DFT results

MgO (Fm-3m), interstitial Ni, neutral by r2SCAN + T-matrix (remark: not checked against measurements; rough, as an atom is too loosely held to be harmonic) → lowest phonon scattering resonance frequency (sharp or broad) from phase-shift analysis 1.6 THz
4H-SiC (P63mc), Rh at the C position (Rh(C)), polytype 4H, site C(k), defect charge -1, Rh off-site after relaxation by r2SCAN + T-matrix (remark: not checked against measurements; the defect's scattering is probably a little low; a charged defect's resonance can depend on the cell's size) → lowest phonon scattering resonance frequency (sharp or broad) from phase-shift analysis 4.5 THz